Calculated properties

BaZnAuGa2 (Imm2), on the lattice of BaMgAuGa2 by DFT-PBEsol → computed energy gap 0.00 eV
orthorhombic ordered Ta0.5Nb1.5Au (Amm2), at the lattice parameters of TaMo3Au2 by MS-PBEl → density of states within about 0.2 eV of the Fermi energy 0.530 states/eV per atom
triclinic LiGaGeSeS3 (P1) by DFT-r2SCAN (remark: doubtful) → hole effective mass mh* harmonically averaged over directions 0.712 m0
LiRuF6 (P312), +1% biaxial strain in the (11-20) plane by DD-PBE0 → computed energy gap 6.10 eV
tetragonal LuTi2Ga4 (I4/mmm), +2.4% strain applied along the [001] axis by DFT-PBEsol → volume per atom 17.0 Å³ per atom
orthorhombic ordered PbSnS0.5Se1.5 (Pmm2), -1.5% strain applied along the [010] axis by r2SCAN+SOC → volume per atom 27.5 Å³ per atom
hexagonal Y3Au2CuAl3 (P-62m) by DFT-r2SCAN → heat of formation -0.78 eV per atom
In4P3Bi (P-43m) by AM05 (remark: without LO-TO splitting) → highest Γ-point phonon frequency 284 cm⁻¹